Computed values

Hf2ZrS6 (P-3m1, no. 164), +1.5% uniaxial strain along [1-100], other dimensions held | DFT-PBE | calculated band gap 0.8 eV